DFT results

Formula & Space group & Method & Volume [Å³/atom] \\
\hline
Ba3CaLa2Te6 & C2/m & r²SCAN+rVV10 & 37.5 \\